{"compound": "YCoIn5", "space_group": "P4/mmm", "system": "(112) surface, ending in 2 In over YCoIn", "method": "DFT (r2SCAN)", "work function [eV]": 4.19}
{"compound": "alpha″-Fe8N", "system": "(110) facet, terminated by 4 Fe, with Fe4N beneath", "method": "DFT (r2SCAN)", "work function [eV]": 4.78}
{"compound": "Hf2TiO6", "space_group": "P42/mnm, no. 136", "system": "neutral oxygen monovacancy, Wyck. 4f, frac. coords [0.3, 0.3, 0], O-rich regime", "method": "DFT (r2SCAN)", "unrelaxed formation energy [eV]": 6.99, "change of net moment [μB]": 2}
{"compound": "Sr9Sn3O2", "space_group": "P-3m1", "system": "(01-12) surface, ending in half a plane of Sr over Sr3Sn3O2, from the bulk band edges", "method": "hybrid DFT (HSE06)", "ionization energy [eV]": 2.03}